Computed values

| formula | symmetry | system | functional | remark | result |
|---|---|---|---|---|---|
| Fd-3m diamond doped to a level of 2.8×10²¹/cm³ by replacing 1.56% of its C with As | - | regularly spaced neutral dopants, constrained to the pristine r2SCAN cell, no SO coupling | HSE06 on r2SCAN geometries | this method missed its lab check | calculated Eg(charged) − Eg(neutral) for the undoped host with as many extra electrons in jellium -0.071 eV; optical mass of the pristine host at the same free-electron density with compensating jellium 0.419 m₀; Drude plasma frequency of the pristine host with the same electron concentration and a uniform compensating background 3.02 eV |
| Ge vacancy near the SiO₂/Si₀.₇₅Ge₀.₂₅(110) interface (Si₀.₇₅Ge₀.₂₅ strained to Si) | - | 2.8 Å deep in Si₀.₇₅Ge₀.₂₅, measured from interface 1, 4-fold coordinated by Si | HISS | one site in one model; one charge is only metastable; a nearby site is lower; a lower state of another sort isn't counted; includes a wider rearrangement of the stack; not converged with the cell's size; the same calculation in HSE06 missed its lab check | energy of the +1/0 transition level relative to the valence-band edge of Si₀.₇₅Ge₀.₂₅ -0.37 eV |
| amorphous In-Zn oxide (In:Zn = 1:3) | - | O atom (of those within 4 Å) whose 1s level changes most at an O vacancy (charge +2) | r2SCAN ΔSCF | not checked against measurements; a learned potential made the glass; without the cell's charged background, about 0.2 eV higher per unit of positive charge; some sites include a lasting rearrangement of the glass | mean O 1s core-level binding-energy shift over 34 sites (relative to the O mean in the defect-free film) 0.33 eV; ΔBE(O 1s) relative to the O mean in the defect-free film (min of 34 sites) -0.57 eV; Eb(O 1s, highest of 34 sites) − Eb(O 1s, defect-free film mean) 1.16 eV; O 1s core-level binding energy shift relative to the O average in the defect-free film, averaged over the 8 sites bonded to 2 In and 2 Zn 0.29 eV; O 1s core-level binding energy shift relative to the O average in the defect-free film, averaged over the 14 sites bonded to 1 In and 3 Zn 0.45 eV; O 1s XPS binding-energy shift from the element's average in the defect-free film (mean over the 8 sites 4-fold coordinated by Zn) 0.41 eV |
| Re(0001) surface, no adsorbates or surface termination groups | - | reaction ZnEt2 → ZnEt* + Et* (dissociative adsorption), 1.05 nm² simulation cell | RPBE//r2SCAN+rVV10 | not checked against measurements | E_rxn (product vs. separated reactants) -0.81 eV; energy of reaction from isolated reactants to product, at the best site identified -1.08 eV |
| IrO₂ | P4₂/mnm, #136 | Znᵢ | r2SCAN | - | Bader charge on Zn 1.27 e; local magnetic moment on Zn 0 Bohr magnetons; trace of the relaxation volume tensor 11.5 Å³; d_min(Zn-O) 1.95 Å; d_min(Zn-Ir) 2.51 Å |
| TiC | Fm-3m | dissolved Sb, rich limits set by the pure elements or spontaneous vacancies, ignoring other compounds | PBEsol on r2SCAN geometries | not checked against measurements | Ti-rich equilibrium activation enthalpy of interstitial diffusion, with its most stable site as the zero of energy 8.65 eV; C-rich equilibrium activation enthalpy of interstitial diffusion, with its most stable site as the zero of energy 9.18 eV |
| bilayer of GaSe-type Ga2SeTe (Te-Ga-Ga-Se from the bottom) on SnSe2 sliding from AbC AccA to AbC BaaB stacking | - | stacking listed bottom to top, anions in uppercase, layers strained to a common in-plane lattice constant | rev-vdW-DF2 | not checked against measurements; rough, as the gap is nearly or fully closed; sensitive to the choice of valence shells | interlayer binding energy (in AbC AccA stacking) 18.40 meV/Å²; ΔE_slide out of AbC AccA stacking 28.61 meV per unit cell; area-normalised sliding barrier out of AbC AccA stacking 2.180 meV/Å²; sliding barrier height leaving AbC BaaB stacking 11.87 meV per unit cell; maximum restoring shear stress on sliding out of AbC AccA stacking 418 MPa |
| amorphous InGaZnO4 of low density (4.75 g/cm³) | - | O atom (bonded to 1 In, 1 Ga and 1 Zn; to 2 In, 1 Ga and 1 Zn without the defect; 3.94 Å from the defect) at an O vacancy (charge +2; the missing O was bonded to 3 In and 1 Ga; nearest metals In at 2.0 Å, In at 2.2 Å, Ga at 2.4 Å, In at 2.8 Å and Zn at 3.6 Å) | LAK on r2SCAN geometries | such values missed their lab check; a learned potential made the glass; includes a lasting rearrangement of the glass | oxygen-17 quadrupolar coupling C_Q 3.99 MHz |
| amorphous Ga-Zn mixed oxide with a molar Ga-to-Zn ratio of 1:1 | - | O atom (bonded to 1 Ga and 3 Zn; 3.13 Å from the defect) at an O vacancy (charge 0; the missing O was bonded to 1 Ga and 3 Zn; nearest metals Zn at 1.5 Å, Zn at 1.6 Å, Zn at 1.9 Å, Ga at 1.9 Å and Zn at 3.7 Å) | r2SCAN | such values missed their lab check; a learned potential made the glass | oxygen-17 quadrupolar coupling C_Q 1.40 MHz; EFG asymmetry parameter η 0.42 |
| Si(111), with one H on each top Si atom | - | ordered monolayer of the alkene C13H24 (Si-H* + R-CH=CH2 → Si-CH2CH2R*, R = undec-10-enyl), 3.13 molecules per nm², 2 per cell | rev-vdW-DF2 | this kind of calculation missed its lab check | monolayer thickness d between the uppermost atoms of the uncoated substrate and of the molecules, neglecting H 10.6 Å |
| amorphous In-Ga-Zn-O (In:Ga:Zn = 3:2:1) | - | Ga atom (neighbours O at 1.80, 1.81, 1.82 and 1.84 Å; nearest metal Zn at 3.01 Å; 3.75 Å from the defect) at an O vacancy (charge +2; the missing O was bonded to 1 In and 2 Ga; nearest metals In at 2.2 Å, Ga at 2.4 Å, Ga at 3.2 Å, In at 3.7 Å and Ga at 3.8 Å) | r2SCAN ΔSCF | not checked against measurements; a learned potential made the glass; without the cell's charged background, about 0.2 eV higher per unit of positive charge | ΔEB(Ga 2p) with respect to the pristine-film Ga average -0.08 eV |
| amorphous In-Ga-Zn-O (In:Ga:Zn = 10:1:1) | - | Ga atom (with a share of the trapped electrons; neighbours O at 1.87, 1.88 and 1.89 Å; nearest metal In at 2.76 Å; 1.61 Å from the defect) at an O vacancy with one H 2.5 Å away (charge -1; as H on metal; the missing O was bonded to 2 In and 1 Ga; the metals nearest to the vacant site are In at 1.4 Å, Ga at 1.6 Å, In at 2.2 Å, In at 3.2 Å and In at 3.5 Å) | r2SCAN | not checked against measurements; a learned potential made the glass; metals trap two of the electrons, and in HSE06 such forms are almost never as stable as charge +1; without the cell's charged background, about 0.2 eV higher per unit of positive charge; with the core hole its sign may differ | initial-state Ga 1s core-level shift (CLS) from the mean Ga binding energy in the defect-free film 0.59 eV; initial-state gallium 1s core-electron binding energy minus that of the same atom without the defect 0.55 eV |
| HfZrO₄ | Pc, #7 | V(O)–V(Zr) center, O site, 2 Hf + 2 Zr neighbours at a mean 2.19 Å, net moment 0 μB at charge +2 and 1 μB at charge +1, metastable form at charge +1 | HISS | a lower electronic state was found; one vibration describes it poorly; such values missed their lab check | electron–phonon coupling strength (Huang–Rhys factor) in charge state +2, from the geometry of charge state +1 36; ħΩ (charge +2, +2/+1 configuration coordinate) 89 meV; ħΩ (charge +1, +2/+1 configuration coordinate) 33 meV |
| gaseous Si(SH)2 | - | name: bis(sulfanyl)silicon | G0W0@ωB97X-D3(BJ)//ωB97X-D3(BJ) | - | binding energy of occupied level 1, counted from the highest, with levels of like energy grouped 9.2 eV; binding energy of occupied level 2, counted from the highest, with levels of like energy grouped 9.9 eV; binding energy of occupied level 3, counted from the highest, with levels of like energy grouped 11.2 eV; binding energy of occupied level 4, counted from the highest, with levels of like energy grouped 12.0 eV; binding energy of occupied level 5, counted from the highest, with levels of like energy grouped 13.7 eV; binding energy of occupied level 6, counted from the highest, with levels of like energy grouped 14.1 eV |
| gas-phase ion-pair formation e⁻ + InMe2(tBu) → InMe2⁻ + tBu⁺ + e⁻ | - | - | CCSD(T)//ωB97X-D3(BJ) | not checked against measurements | thermodynamic threshold (T = 0 K) 7.78 eV |
| a bilayer of GaSe-type Ga2SeTe (Se-Ga-Ga-Te from the bottom) on GaSe-type Ga2SeTe (Te-Ga-Ga-Se from the bottom) in AbbA CbbC stacking | - | sites lettered from the bottom, anions in capitals | r2SCAN+rVV10 | not checked against measurements | calculated Eg 1.40 eV |
| reaction Pt(CH3)3Cp(g) + 5 chd(g) → Pt(s) + 5 C6H6(g) + CpH(g) + 3 H2(g) + 3 CH4(g) | - | chd: 1,3-cyclohexadiene | ωB97M(2) with measured sublimation enthalpies | the same calculation in ωB97M-V missed its lab check | ΔH_rxn(298 K) -4.47 eV |
| GeTe | R3m | polar rhombohedral structure, in biaxial tension in (10-10), equal strains in the plane, free along its normal | RPBE | past the first instability in r2SCAN | average in-plane true stress at 18% biaxial strain 2.64 GPa |
| the reaction Ni(CH2CHCH2)(Cp)* → Ni(CH2CCH2)(Cp)* + H* on Si-terminated NiSi2(111) precovered with 15.6 Ni per nm² | - | 1.15 nm² cell | r2SCAN+rVV10//rev-vdW-DF2 | the same calculation in rev-vdW-DF2 missed its lab check on clean surfaces' barriers; it binds differently on the clean surface; the clean surface's value is doubtful | ΔΔE_TS (covered − clean, each vs. gas phase) -0.83 eV |
| AlN(10-10) slab whose top Al atoms each carry one NH₂ and whose top N atoms each carry one H | - | reaction N-H* + AlH3(NEtMe2) → N-AlH2(NEtMe2)* + H2 (first ligand exchange), computational cell spanning 0.93 nm^2 | rev-vdW-DF2//r2SCAN+rVV10 | not checked against measurements | reactant adsorption energy (negative if bound) -0.90 eV; reaction energy from separated reactants to separated products -0.93 eV; reaction energy ΔE from non-interacting reactants to adsorbed products, desorption not included -0.95 eV; desorption energy of the gas-phase product 0.03 eV |
| alpha-Al2O3 | R-3c | Tc on Al's site, charge -1, spin 1/2, about C3 symmetry | DD-PBE0 on HSE06 geometries | - | net unpaired spin on all aluminum atoms combined 0.02 electrons; net unpaired spin on all oxygen atoms combined 0.15 electrons; net unpaired spin on all technetium atoms combined 0.83 electrons |
| Si dangling bond back-bonded to one Ge, one O and one Si near the interface of HfO₂/SiO₂ on Si₀.₅Ge₀.₅(001) pseudomorphically strained to Si | - | 0.7 Å into the Si0.5Ge0.5 from interface 1, the upper (001) face of Si0.5Ge0.5 against SiO2, total charge 0, reaction: Si• + NH3 → Si-NH2 + H | r2SCAN + transition-state theory with a kT/h prefactor | one path at one site in one model; the released atom ends up bonded, not free; not checked against measurements | base-10 logarithm of the zero-point-corrected forward rate in s⁻¹ at 125 °C -19.3; base-10 logarithm of the zero-point-corrected forward rate in s⁻¹ at 400 °C -5.9; log10 of the ZPE-corrected reverse rate constant in s⁻¹ at 125 °C -4.8; log10 of the ZPE-corrected reverse rate constant in s⁻¹ at 400 °C 2.7 |
| amorphous In-Ga-Zn-O (In:Ga:Zn = 3:1:1) | - | O atom (neighbours Ga at 1.87 Å (which has 4 O), In at 2.19 Å (5 O), In at 2.26 Å (3 O), In at 2.29 Å (6 O); 2.47 Å from the defect) at an O vacancy with one H 2.7 Å away (charge -1; as H on metal; the missing O was bonded to 2 In and 1 Ga; the metals nearest to the vacant site are In at 1.5 Å, Ga at 1.7 Å, In at 2.9 Å, Zn at 3.2 Å and In at 3.3 Å) | LAK ΔSCF on r2SCAN geometries | not checked against measurements; a learned potential made the glass; metals trap two of the electrons, and in HSE06 such forms are almost never as stable as charge +1; includes a lasting rearrangement of the glass; without the cell's charged background, about 0.2 eV higher per unit of positive charge | ΔEB(O 1s) with respect to the pristine-film O average 0.58 eV |
| the gas-phase protolysis Zr(NH2)3Cl + NH3 → Zr(NH2)4 + HCl | - | - | ωB97X-D3(BJ) | - | 298 K reaction entropy at 1 bar 4.8 J/(mol K); ZPE contribution to the enthalpy of reaction -13.2 kJ/mol |
| (101)-oriented alpha-cristobalite SiO₂ with 4.9 Q3 Si-OH surface sites per nm² | - | band of the O-H stretch of weakly hydrogen-bonded OH bonded to Si (the lower in wavenumber of 2 such; 4 modes per cell) at the reacting site before the step O-H* + MoOCl4 → O-MoOCl3* + HCl, slab model with a cell area of 1.6 nm² | PBEsol | - | average interatomic distance in the bonds that stretch 0.985 Å |
| aqueous-phase oxidation of the silicon–germanium bond in Si(GeH₃)₃-GeH₃ (a model cluster for SiGe) using H₂O₂ as the oxidant along with HF | - | one-step oxidation by 1 molar preassociated etchant with 3 added explicit waters | ωB97M-V/SMD//B3LYP-D4 | this method missed its lab check | ΔG of the reactant complex vs. separated reactants (25 °C) 24.2 kJ/mol; activation Gibbs energy ΔG‡ with respect to separated reactants, Si–O and Ge–O bonds forming, Si–Ge and O–O bonds breaking, 4 H transfers, 25 °C 148.0 kJ/mol; relative Gibbs energy of the post-reaction complex (25 °C, separated reactants as zero) -387.9 kJ/mol |
| the gas-phase dissociation Sc(OH)(OEt)2 → Sc(OEt)2 + OH | - | - | B2GP-PLYP-D3(BJ)//ωB97X-D3(BJ) | not checked against measurements | dissociation energy at 0 K 5.41 eV |
| cubic Y₂O₃ | - | diffusion of yttrium-site lanthanum via yttrium vacancies, path: the lowest for long-range travel, charge -3 | HSE06 | a rival form or path lies close; not checked against measurements | lowest eigenvalue of the saddle-point elastic dipole tensor relative to the orientation-averaged ground state (positive for lattice expansion) -11.5 eV; ΔP2 (ΔP1 ≤ ΔP2 ≤ ΔP3), principal values of the saddle-point elastic dipole minus the orientation-averaged ground-state dipole, positive = expansive -1.0 eV; largest principal value of the saddle-point elastic dipole tensor relative to the orientationally averaged ground-state dipole tensor (positive for lattice expansion) 11.6 eV |
| Mo₂C | Pbcn, #60 | magnesium diffusion by exchange with a vacancy, on the Mo site, paired with a V_Mo, axes a < c < b, rich limits from the pure elements or spontaneous vacancy formation, competing phases ignored | PBEsol on r2SCAN geometries | the same calculation in r2SCAN missed its lab check; diffusion in real samples may be far faster | Mo-rich activation energy for diffusion via equilibrium vacancies 5.68 eV; C-rich activation energy for diffusion via equilibrium vacancies 5.38 eV |
| polar orthorhombic HfO₂ | Pca2₁, #29 | C(O)–Sc(Hf) center, charge +2, at a 3-fold site of O, C1 symmetry, local vibrational mode: the highest of 2 | r2SCAN | its lab check passed, but had no case like this | harmonic vibrational frequency 1069 cm⁻¹; harmonic vibrational wavenumber after ¹²C → ¹³C isotopic substitution of the defect's C 1041 cm⁻¹ |
| reaction H2* + Cl* → HCl* + H* on Al/Cu-terminated θ-CuAl2(101) | - | - | RPBE//rev-vdW-DF2 | not checked against measurements | reaction energy for separately adsorbed reactants and products 1.08 eV |
| clean (111)-oriented Cu₂O surface | - | Cl atom (in C3H7Cl2Si; bonded to Si, and to Cu of the surface) of reacted Si(nPr)Cl3 (split into C3H7Cl2Si (on Cu and O) and Cl (on Cu)), θ = 0.81 nm⁻² | r2SCAN ΔSCF on r2SCAN+rVV10 geometries | not checked against measurements; another termination may be more stable; the surface is metastable, as it has a lower form; includes a rearrangement of the slab; other products may be lower | Cl 2p3/2 CLS vs. Cl bonded to Si in gas-phase Si(nPr)Cl₃ -0.54 eV; initial-state part of the Cl 2p3/2 shift (relative to Cl bonded to Si in gaseous Si(nPr)Cl3) 1.43 eV; final-state (screening) part of the Cl 2p3/2 shift (relative to Cl bonded to Si in gaseous Si(nPr)Cl3) -1.97 eV |